Calculated properties

methyl-functionalized amorphous SiO₂ (model of SiOCH) with 2.8 Si-CH₃/nm² and 1.4 OH/nm², reaction O-H* + Ru(dmpd)2 → O-Ru(dmpd)* + Hdmpd (Ru(dmpd)2 = bis(2,4-dimethylpentadienyl)ruthenium) at a full inhibitor layer of (dimethylamino)trimethylsilane (bound by SiMe3(NMe2) + H* → SiC3H9* + C2H7N; 0.7 per nm²), 1.45 nm² supercell; r²SCAN+rVV10 (remark: one patch of a glass that a learned potential made; the slab may have a lower form); reacting H···C separation at the transition state: 1.36 Å; reacting Ru···O separation at the transition state: 2.40 Å; reacting O···H separation at the transition state: 1.25 Å; transition-state Ru···C separation, minimum of 5 reacting pairs: 2.22 Å; transition-state Ru···C separation, maximum of 5 reacting pairs: 3.44 Å